Computed values

Compound & Space group & Case & Theory & Remark & Formation energy per atom [eV/atom] \\
\hline
monoclinic Co$_{5}$Ni$_{6}$Pt$_{2}$Rh$_{3}$ & C2 & - & DFT-PBEsol & - & 0.02 \\
tetragonal LaMoO$_{4}$ & I4$_{1}$/amd & - & r2SCAN+rVV10 & - & -2.83 \\
hexagonal BaGaPd$_{2}$ & P6$_{3}$/mmc & - & DFT (LDA) & doubtful: it includes the strain energy of another functional's geometry & -0.68 \\
trigonal Cd$_{6}$Se$_{5}$Te & P31m & - & PET-OMAD-S (machine-learned potential) & - & -0.53 \\
orthorhombic Au$_{2}$CuLa & Cmcm & - & PET-OMat-S (machine-learned potential) & - & -0.55 \\
rhombohedral CaNi$_{3}$ & R$\bar{3}$m & - & SOGGA11 & doubtful: it includes the strain energy of another functional's geometry & -0.08 \\
orthorhombic Au$_{3}$LaPt & Imm2 & - & PET-MAD-S 1.6 (machine-learned potential) & - & -0.61 \\
monoclinic Ge$_{2}$PdY & P2$_{1}$/m & - & MACE-MPA-0 (machine-learned potential) & - & -0.72 \\
cubic AlF$_{6}$Lu & Fm$\bar{3}$m & - & DFT-PBEsol & - & -3.77 \\
Sc5MnCu4 & P4/mmm & - & DFT-PBEsol & - & -0.19 \\
cubic CoGaIrSc & F$\bar{4}$3m & - & BLYP & doubtful: it includes the strain energy of another functional's geometry & -0.55 \\
monoclinic P$_{4}$W & C2/c & - & r2SCAN+SOC & - & -0.28 \\
Sr2PbSnO6 & P21/c & - & r2SCAN+rVV10 & - & -2.28 \\
orthorhombic K$_{2}$O$_{4}$PTl & Imm2 & - & DFT (LDA) & doubtful: it includes the strain energy of another functional's geometry & -2.22 \\
La6CN2O3 & C2/m & - & SCAN+rVV10 & doubtful: it includes the strain energy of another functional's geometry & -2.26 \\
PbSi4 & Imm2 & - & PET-OMAD-S (machine-learned potential) & - & 0.23 \\
CsK3Hf4Te8 & R3m & - & PET-OMat-S (machine-learned potential) & - & -0.86 \\
monoclinic Se$_{6}$Sn$_{2}$Te & C2/m & atomically thin sheet, 1-layer-thick film & vdW-DF-C09 & - & -0.16 \\
TaNi2Te3 & P21/m & sheet, 1 layer & r2SCAN+rVV10 & - & -0.30 \\
monoclinic HfPtS$_{3}$Se & Pm & atomically thin sheet, 1-layer-thick film & PET-OMAD-S+D3(BJ) (machine-learned potential) & - & -0.83 \\
cubic HfMgZn$_{2}$ & Fm$\bar{3}$m & - & SOGGA & doubtful: it includes the strain energy of another functional's geometry & -0.13 \\
cubic Co$_{4}$MgY & F$\bar{4}$3m & - & r2SCAN-L & - & -0.17 \\
trigonal NTaV & P3m1 & - & DFT-HSE06 & doubtful: it includes the strain energy of another functional's geometry & -0.91 \\
monoclinic ordered MoSnSe$_{2.5}$S$_{1.5}$ & Pm & - & DFT-HSE06 & doubtful: it includes the strain energy of another functional's geometry & -0.26 \\
trigonal Bi$_{4}$InTe$_{7}$ & P$\bar{3}$m1 & - & rVV10 & - & -0.23 \\
trigonal Cr$_{2}$MnO$_{8}$ & P$\bar{3}$ & - & r2SCAN+rVV10 & - & -1.76 \\
rhombohedral B$_{2}$O$_{6}$PtSr & R$\bar{3}$ & - & DFT-PBEsol & - & -2.10 \\
monoclinic Ge$_{5}$Si$_{3}$Sn$_{4}$ & Cm & - & AM05 & doubtful: it includes the strain energy of another functional's geometry & 0.09 \\
orthorhombic BiNiZr & Cmcm & atomically thin sheet, 1-layer-thick film & BEEF-vdW & doubtful: it includes the strain energy of another functional's geometry & -0.32 \\
monoclinic Al$_{2}$In$_{4}$Sr$_{3}$ & C2/m & - & DFT-PBEsol & - & -0.39 \\
hexagonal CuMoNi & P$\bar{6}$m2 & - & DFT-PBEsol & - & 0.02 \\
rhombohedral Al$_{4}$InN$_{2}$P$_{3}$ & R3m & - & DFT-HSE06 & - & -0.56 \\